compound; case; functional; remark; result
surface-hydroxylated m-HfO2(-111) (2.3 OH_t and 2.3 OH_br per nm²); "Cl atom (in Cl4W; bonded to W, and to Hf of the surface; Cl-W 2.44 Å, Cl-surface Hf 2.73 Å; one of 2 alike) of the adsorbed product of the step O-H* + WCl5 → O-WCl4* + HCl, coverage = 0.76/nm2"; r²SCAN ΔSCF on r²SCAN+rVV10 geometries; "its lab check passed, but had no case like this; the product may have lower forms"; EB(Cl 2p3/2) (adsorbate-free surface E_vac = 0, calibrated to one experimental line) 203.96 eV
fluorinated wurtzite ZnO(10-10), with 11.9 F per nm²; "Cl atom (in Cl3Si; bonded to Si; one of 3 alike) of reacted SiCl4 (split into Cl3Si (on O) and Cl (on Zn)), coverage 0.75 per nm²"; r²SCAN ΔSCF on r²SCAN+rVV10 geometries; "its lab check passed, but had no case like this; the surface is metastable, as it has a lower form; other products may be lower"; EB(Cl 2p3/2) (adsorbate-free surface E_vac = 0, calibrated to one experimental line) 206.76 eV
clean CoSi2(111) with the surface stacking sequence Si/Co/Si; "Cl atom (bonded to W; Cl-W 2.36 Å) of intact adsorbed WCl5, coverage = 0.91/nm2"; PBEsol ΔSCF on r²SCAN+rVV10 geometries; "its lab check passed, but had no case like this; may be in another magnetic state; at best metastable, as a reacted form is lower; a charge-transfer final state, so the main line may lie higher"; EB(Cl 2p3/2) (EF = 0, calibrated to one experimental line) 197.44 eV
OH/NH-terminated β-Si3N4(0001) with 6.0 OH nm⁻² and 6.0 NH nm⁻²; "Cl atom (bonded to Al; accepting an H bond from N, accepting 2 H bonds from O) of intact adsorbed AlMe2Cl, coverage = 0.67/nm2"; r²SCAN ΔSCF on r²SCAN+rVV10 geometries; "its lab check passed, but had no case like this; the surface is metastable, as it has a lower form; a bond of the surface opens"; EB(Cl 2p3/2) (adsorbate-free surface E_vac = 0, calibrated to one experimental line) 203.82 eV